Within r2SCAN, a film, in (001) orientation, of InTe (~9 Å thick, outermost In replaced by Zn) is found to have an average DOS within approximately ±0.2 eV of the Fermi level of 0.313 states/eV per atom.